First-principles data

C10H6N12O8 in P2_1/c, no. 14 was studied in r2SCAN+rVV10, where its energy above the hull (EAH) equals 649 meV/atom, its E_coh per atom equals 4.71 eV atom⁻¹ and its mass per unit volume equals 1.88 g/cm3.